Simulation summary

According to rev-vdW-DF2, the (110) facet of RhAl, Al/Rh-terminated, with adsorbed AlF (1.01 nm² cell) has a work function (1.0 per nm²) of 5.47 eV, a mean Bader charge per adsorbate (1.0 per nm²) of 0.93 e, a work function (4.0 per nm²) of 6.43 eV, a mean Bader charge per adsorbate (4.0 per nm²) of 0.94 e, a work function (5.9 per nm²) of 4.72 eV and a mean Bader charge per adsorbate (5.9 per nm²) of 0.94 e.

According to rev-vdW-DF2, an adlayer of NH2 on Si-terminated PtSi(011) (axes b < a < c) (1.58 nm² cell) has a work function (0.6 per nm²) of 4.78 eV, a mean Bader charge per adsorbate (0.6 per nm²) of -0.71 e, a work function (2.5 per nm²) of 4.16 eV, a mean Bader charge per adsorbate (2.5 per nm²) of -0.72 e, a work function (5.1 per nm²) of 3.74 eV and a mean Bader charge per adsorbate (5.1 per nm²) of -0.73 e.